Simulation summary

1. ordered K<sub>0.5</sub>Na<sub>0.5</sub>SrBr<sub>3</sub> (R3, rhombohedral): DFT (PBEsol) atomic volume 35.5 A^3/atom